Crystal  Symmetry  Method  Remark  ΔE_mix vs. P-43m H₄NF and P-43m H₄NCl [meV atom⁻¹]
H₈N₂ClF  #216  SevenNet-l3i5 (machine-learned potential)  doubtful: the cell and its end members may not have kept one structure  37.01